DFT results

Task: estimate the r2SCAN result for the C54 TiSi2(001) / about 10 Å of melt-quenched TiN / C54 TiSi2(001) junction (the lowest in energy of 3 small samples, listed from the bottom up, close-packed rows parallel, with a the shortest axis and c the longest) (remark: a learned potential made the glass).
Answer: ⟨q_Bader⟩ of interlayer N -1.77 e and ⟨q_Bader⟩ of interlayer Ti 1.65 e